Simulation summary

rev-vdW-DF2 predicts that Ti(N(CH3)2)2Cl2 adsorbed on N/Ti-terminated TiN(100) has a minimum bond length from adsorbed-species titanium to surface nitrogen of 1.94 Å, a shortest bond between an Ti atom of the adsorbate and an Ti atom of the surface of 2.95 Å, a minimum bond length from adsorbed-species nitrogen to surface titanium of 2.22 Å, a minimum bond length from adsorbed-species chlorine to surface titanium of 2.56 Å, an intramolecular Ti–N bond length of the adsorbed species of 2.20 Å and an intramolecular C–N bond length of the adsorbed species of 1.48 Å.